DFT results

Calculations on SiH2I2 adsorbed on Si-terminated PtSi(011) (axes b < a < c) precovered with 4.4 PF3 per nm² (1.58 nm² cell) with rev-vdW-DF2 (remark: the layer has a lower arrangement that the search missed; the search may have missed a lower arrangement of the layer) yield a longest I-Si bond length within the adsorbate of 2.46 Å and a longest Si-H bond length within the adsorbate of 1.50 Å.